We ran r²SCAN on TaCo₅Ga₄ (space group P4/mmm) and found that its magnetic moment per atom is 0.00 μB per atom.

When LiBaYCl₆ (space group P3̄1c) is calculated with r²SCAN+rVV10, the ⟨V_Bader⟩(Li) is 3.7 Å3, the ⟨V_Bader⟩(Ba) is 28.0 Å3, the ⟨V_Bader⟩(Y) is 13.9 Å3 and the ⟨V_Bader⟩(Cl) is 34.8 Å3.

When Fe3Co (space group R-3m) is calculated with r²SCAN, the V_zz(Fe) is 2.09 ×10²¹ V/m², the EFG asymmetry (Fe) is 0.79, the V_zz(Co) is 2.44 ×10²¹ V/m², the EFG asymmetry (Co) is 0.00, the Co quadrupolar coupling constant C_Q (absolute value) is 24.8 MHz and the highest nuclear quadrupole resonance frequency of cobalt is 5.31 MHz.

We ran r²SCAN on RbMnScS3 (space group Cmcm) and found that its electron effective mass for density of states calculations is 3.5 m₀, its N_c at 300 K is 1.6e+20 per cm³, its gap to the next-higher conduction band in the same spin channel is 0.08 eV, its hole effective mass is 4.1 m₀, its m*_DOS,h is 8.1 m₀ and its hole effective density of states (Nv) at 300 K is 5.8e+20 per cm³.

When Zr₃Fe₂Co (space group P4/mmm) is calculated with r²SCAN, the magnetic moment per atom is 0.34 μB per atom.

We ran r²SCAN on Mn₂Os(CN)₆ (space group P3̄1m) and found that its conduction-band effective mass is 0.98 m₀.

When KV₂TeO₈ (space group C2/m) is calculated with r²SCAN, the bare intraband plasma frequency ħω_p is 1.41 eV, the minimum unscreened ħω_p over polarizations is 0.19 eV, the energy of the lowest-lying plasmon is 1.05 eV, the interband transition threshold is 1.34 eV, the width Δ(ħω) of the transparency band above the plasmon is 0.30 eV and the fraction of incident sunlight absorbed by an opaque specimen is 82 %.

We ran r²SCAN on BaYZn₂Ge₂ (space group P3̄m1) and found that its absorptive part of the interband relative permittivity at 0.5 eV is 5.9, its absorptive part of the interband relative permittivity at 0.75 eV is 3.1, its absorptive part of the interband relative permittivity at 1 eV is 4.5, its absorptive part of the interband relative permittivity at 1.25 eV is 12, its absorptive part of the interband relative permittivity at 1.5 eV is 26 and its absorptive part of the interband relative permittivity at 2 eV is 17.

When Y₂FeRh₂Ir₂B₄ (space group Fmmm) is calculated with r²SCAN, the L* is 78, the a* (CIELAB colour) is -3, the b* value is 3 and the chroma C* is 4.

When YbPdSn₂ (space group Cmcm) is calculated with r²SCAN (remark: metallic, and in good metals electrons carry most of the heat), the K/μ is 2.71, the compressional wave velocity is 3.43 km s⁻¹, the speed of sound (transverse waves) is 1.71 km s⁻¹, the Debye velocity is 1.91 km s⁻¹, the Debye temperature is 201 K and the theoretical minimum κ_L is 0.47 W/(m·K).

When Na₅ErMo₄O₁₆ (space group I4₁/a) is calculated with r²SCAN, the ab-plane hole mass is 12 m₀ and the c-axis hole effective mass is 14 m₀.

We ran r²SCAN on NaAgGaF₆ (space group P4₂nm) and found that its E_above_hull is 39 meV atom⁻¹, its E_coh is 3.73 eV per atom and its density is 4.48 g cm⁻³.

We ran r²SCAN+U+rVV10 on GaVI₄ (space group P2/m) and found that its ΔE_f is -0.57 eV per atom.

When MgAu2HF11 (space group P21/c) is calculated with r²SCAN+rVV10, the hole effective mass along the b axis is 5.3 m₀ and the hole mass 8° off [101] is 15 m₀.

We ran r²SCAN on MgInF5 (space group C2/c) and found that its second-order elastic constant C44 is 39.3 GPa, its second-order elastic constant C55 is 68.1 GPa, its second-order elastic constant C66 is 24.0 GPa, its second-order elastic constant C15 is 61.0 GPa, its second-order elastic constant C25 is -25.6 GPa and its second-order elastic constant C35 is -19.1 GPa.

When CsKTl₂F₄ (space group P2/m) is calculated with r²SCAN, the K quadrupolar coupling constant C_Q (absolute value) is 1.40 MHz and the highest nuclear quadrupole resonance frequency of potassium is 0.788 MHz.

We ran r²SCAN on MgPd₆Au (space group P4/mmm) and found that its B_0 is 161 GPa.

When Fr₂UO₂S₂ (space group C2/m) is calculated with r²SCAN+rVV10, the volume is 28.1 Å^3/atom.

We ran r²SCAN on La₄Cu₃Si (space group Pmm2) and found that its density is 6.31 g cm⁻³.

We ran r²SCAN on CuZnGe₂O₆ (space group C2/c) (remark: elastically unstable) and found that its density is 5.52 g cm⁻³.

We ran r²SCAN on ZrWMo (space group Imma) and found that its electronic density of states at the Fermi level N(E_F) is 0.46 per eV per atom.

When BaCuSb (space group P6₃/mmc) is calculated with r²SCAN+rVV10, the n(Sb 5p) per atom summed over filled states is 4.7 and the centroid of the occupied Sb 5p PDOS (E_F = 0) is -2.59 eV.

We ran r²SCAN on ZrTa₂Nb₆ (space group C2/m) and found that its Ta quadrupolar coupling constant C_Q (absolute value) is 475 MHz and its highest nuclear quadrupole resonance frequency of tantalum is 99.8 MHz.

We ran r²SCAN on ZrTi₅Al₃ (space group P6₃/mcm) and found that its Drude plasma frequency is 2.22 eV, its root-mean-square Fermi velocity is 1.73 ×10⁵ m/s, its bulk resistivity × electron mean free path is 19.8 ×10⁻¹⁶ Ω m², its ω_p,min is 1.76 eV, its largest intraband plasma frequency is 2.93 eV and its best-axis ρλ is 11.3 ×10⁻¹⁶ Ω m².